Simulation summary

According to r2SCAN+rVV10//rev-vdW-DF2, the decomposition of surface-bound SiH2Cl2 to surface-bound SiHCl2 and H on Si-terminated PtSi(011) (b < a < c) bearing an F precoverage of 5.1 per nm² (simulation cell of 1.58 nm² in the surface plane) (remark: the same calculation in rev-vdW-DF2 missed its lab check on clean surfaces' barriers) has an Ea from the adsorbed reactant of 0.46 eV and a reverse activation barrier from the separately adsorbed products of 0.58 eV.
At the HSE06 level, the Cl–P complex (Cl_{C}–P_{C}) in 4H-SiC in No. 186 (4H polytype, charge -1, spin 1/2, on the hexagonal site of C and the quasi-cubic site of C, about C1 symmetry, nucleus: P with 4 Si at 2.10 to 2.15 Å, part of the defect, 4.85 Å from the atom with the most spin) (remark: probably depends on the cell's size; the isotropic part lacks core polarization) shows a ³¹P principal hyperfine coupling constant (smallest in magnitude) of -0.72 MHz, a ³¹P A-tensor principal component of second-largest magnitude of -1.07 MHz and a ³¹P principal hyperfine coupling constant (largest in magnitude) of -1.15 MHz.